[HSE06] Hf2FeGe [Cmcm]: density of electronic states g(E) within roughly 0.2 eV on either side of the Fermi level = 0.340 states/eV per atom, spin polarization near EF = 4.57 %, largest atomic spin magnetic moment = 2.211 Bohr magnetons